Calculations on Ba₃Cu₂Sc₂O₅Se₂ [No. 139] with r²SCAN+rVV10 yield a total magnetic moment per atom of 0.00 μ_B/atom.
With r²SCANh, we obtain for ordered Ba₀.₂Sr₀.₈S [No. 71] a mean atomic volume of 28.6 Å^3/atom.
With DFT (PBE), we obtain for RbAuO [No. 139] an energy relative to competing phases of -76 meV atom⁻¹.
With r²SCAN with independent particles and HSE06's gap, at 589 nm, we obtain for NaSi₂BO₆ [No. 5] (gap: HSE06, wavelength: 589, thickness: 500) a refractive index at 589 nm (for photon energies below the direct gap) of 1.53 and a double refraction at 589 nm (if that is longer than the direct-gap wavelength) of 0.008.
With DFT (r2SCAN), we obtain for Fe2RhIr [Fm-3m] an enthalpy of formation of -0.21 eV atom⁻¹.
Calculations on Nb₃Ni₃B₂P [No. 189] with DFT (r2SCAN) yield a total magnetic moment per atom of 0.00 μ_B/atom.
Calculations on ScCoBe₄ [No. 65] with DFT (r2SCAN) yield a bulk modulus B of 120 GPa.
With r²SCAN+rVV10, we obtain for CsYbBr₃ [No. 62] a mass density of 5.06 g/cc, an energy relative to competing phases of -33 meV atom⁻¹ and a cohesion energy of 3.67 eV atom⁻¹.